First-principles data

- hafnium zirconium oxide (HfZrO4) (Pc), Y atom occupying a Zr lattice site next to a C atom occupying an O lattice site, polar orthorhombic phase, Hf and Zr in alternate (001) planes, charge 0, spin 1/2, on the O site with 2 Hf and 1 Zr at a mean 2.11 Å, about C1 symmetry, nucleus: Zr with 7 O at 2.00 to 2.27 Å and 1 C at 2.73 Å, 2.73 Å from the atom with the most spin: HSE06 (remark: this charge is never the stable one) e²qQ/h (⁹¹Zr) 29.0 MHz, η 0.58, Voronoi atomic spin population ρ 0.013 electrons, d contribution to the site's PAW-sphere spin magnetisation 0.008 electrons
- monoclinic ZrO2 (P21/c), O interstitial next to a Hf atom occupying a Zr lattice site, charge -1, spin 1/2, about C1 symmetry, nucleus: Zr with 8 O at 2.06 to 2.37 Å, 2.35 Å from the atom with the most spin: DD-PBE0 on HSE06 geometries (remark: this charge is never the stable one) e²qQ/h (⁹¹Zr) -33.4 MHz, Voronoi atomic spin population ρ -0.005 electrons